We ran TASK on an O vacancy near the interface of HfO2/SiO2 on Si(001) (3.6 Å into the amorphous HfO2 from interface 3, the second interface of SiO2 with HfO2, at a site bonded to 3 Hf) (remark: one site in one model; a metastable level in HSE06; the same calculation in HSE06 missed its lab check) and found that its trap energy E$_{T}$ − E$_{V}$ for the +1/0 transition, referenced to the Si valence band is 0.41 eV. We ran TASK on N-vacancy defect near the interface between Si$_{2}$N$_{2}$O and Si(001) (2.4 Å deep in the a-Si$_{2}$N$_{2}$O layer measured from interface 1, bonded to 3 Si) (remark: one site in one model; one charge is only metastable; the defect moves or rebonds away from this site; the same calculation in HSE06 missed its lab check) and found that its trap energy E$_{T}$ − E$_{V}$ for the +1/0 transition, referenced to the Si valence band is 1.39 eV. We ran HISS on N on Si's site near the interface of HfO2 on Si(001) (2.1 Å into the Si from interface 1, the upper (001) face of Si against HfO2) (remark: one site in one model; includes a wider rearrangement of the stack; its depth differs with its charge; the same calculation in HSE06 missed its lab check) and found that its trap energy E$_{T}$ − E$_{V}$ for the +1/0 transition, referenced to the Si valence band is 0.43 eV. We ran TASK on Pt on Si's site near the interface of SiO2 on Si(001) (3.6 Å into the Si from interface 1) (remark: one site in one model; one charge is only metastable) and found that its trap energy E$_{T}$ − E$_{V}$ for the +2/+1 transition, referenced to the Si valence band is -0.48 eV, its trap energy E$_{T}$ − E$_{V}$ for the +1/0 transition, referenced to the Si valence band is -0.23 eV and its trap energy E$_{T}$ − E$_{V}$ for the -1/-2 transition, referenced to the Si valence band is 1.13 eV. When a near-interface Si vacancy in Si$_{3}$N$_{4}$/Si(001) (d = 3.8 Å into Si from interface 1, 4 bonded Si neighbours) is calculated with HSE06 (remark: one site in one model; the defect moves or rebonds away from this site; includes a wider rearrangement of the stack; the carrier is trapped on other atoms nearby; its rebonding leaves an atom further out short of a bond; not converged with the cell's size; this method missed its lab check), the trap energy E$_{T}$ − E$_{V}$ for the 0/-1 transition, referenced to the Si valence band is 0.71 eV, the E$_{C}$ − E$_{t}$ (0/-1, Si) is 0.41 eV, the E(0/-1) − E$_{V}$, with E$_{V}$ of amorphous Si$_{3}$N$_{4}$ is 2.25 eV and the trap depth below the conduction band of amorphous Si$_{3}$N$_{4}$, 0/-1 transition is 2.20 eV. When a near-interface Si vacancy in Al$_{2}$O$_{3}$/Si(001) (0.4 Å into the Si from interface 2, the lower (001) face of Si against Al2O3, at a site bonded to 2 O + 2 Si) is calculated with TASK (remark: one site in one model; includes a wider rearrangement of the stack; not converged with the cell's size; the same calculation in HSE06 missed its lab check), the trap energy E$_{T}$ − E$_{V}$ for the 0/-1 transition, referenced to the Si valence band is 0.26 eV and the trap energy E$_{T}$ − E$_{V}$ for the -1/-2 transition, referenced to the Si valence band is 0.69 eV. We ran HSE06 on interstitial O near the interface of ZrO2/SiO2 on Si(001) (1.5 Å into the amorphous SiO2 from interface 3, the second interface of SiO2 with ZrO2, bonded to 1 O + 1 Si at charge 0, bonded to 2 Si at charge -2) (remark: one site in one model; one charge is only metastable; not converged with the cell's size; this method missed its lab check) and found that its trap energy E$_{T}$ − E$_{V}$ for the 0/-2 transition, referenced to the Si valence band is -0.77 eV, its E$_{C}$ − E$_{t}$ (0/-2, Si) is 1.89 eV, its E(0/-2) − E$_{V}$, with E$_{V}$ of amorphous ZrO$_{2}$ is 2.53 eV, its trap depth below the conduction band of amorphous ZrO$_{2}$, 0/-2 transition is 2.53 eV, its E(0/-2) − E$_{V}$, with E$_{V}$ of amorphous SiO$_{2}$ is 3.06 eV and its trap depth below the conduction band of amorphous SiO$_{2}$, 0/-2 transition is 4.41 eV. When interstitial Si near the interface of Si4O5N2 on Si(001) (on the amorphous Si$_{4}$O$_{5}$N$_{2}$ side of interface 1 at 0.3 Å, 1 N + 3 Si neighbours in the +2 state and 1 O + 2 Si in the -2 state) is calculated with HISS (remark: one site in one model; one charge is only metastable; includes a wider rearrangement of the stack; the defect moves or rebonds away from this site; not converged with the cell's size; the same calculation in HSE06 missed its lab check), the trap energy E$_{T}$ − E$_{V}$ for the +2/0 transition, referenced to the Si valence band is -0.34 eV and the trap energy E$_{T}$ − E$_{V}$ for the +1/0 transition, referenced to the Si valence band is -1.07 eV. We ran HSE06 on N on Si's site near the interface of pseudomorphic Si0.75Ge0.25 on Si(001) (7.9 Å into Si$_{0.75}$Ge$_{0.25}$ from interface 1, local environment 1 Ge + 3 Si) (remark: one site in one model; this method missed its lab check) and found that its trap energy E$_{T}$ − E$_{V}$ for the 0/-1 transition, referenced to the Si valence band is 0.84 eV and its E$_{C}$ − E$_{t}$ (0/-1, Si) is 0.29 eV. When interstitial O near the interface of Hf0.5Zr0.5O2/SiO2 on Si(001) (0.1 Å into the amorphous Hf0.5Zr0.5O2 from interface 2, the first interface of SiO2 with Hf0.5Zr0.5O2, bonded to 1 Si + 2 Zr at charge 0, bonded to 1 Si + 2 Zr at charge -2) is calculated with TASK (remark: one site in one model; one charge is only metastable; the defect moves or rebonds away from this site; its depth differs with its charge; the same calculation in HSE06 missed its lab check), the trap energy E$_{T}$ − E$_{V}$ for the 0/-2 transition, referenced to the Si valence band is -2.24 eV. We ran HISS on an O vacancy near the interfaces of Al$_{2}$O$_{3}$ over SiO$_{2}$ on Si(001) (interface 4 (bottom Si(001) face against a-SiO$_{2}$), d = 1.4 Å into the SiO$_{2}$, site bonded to 2 Si atoms) (remark: one site in one model; a metastable level in HSE06; includes a wider rearrangement of the stack; the same calculation in HSE06 missed its lab check) and found that its trap energy E$_{T}$ − E$_{V}$ for the +2/+1 transition, referenced to the Si valence band is 0.37 eV.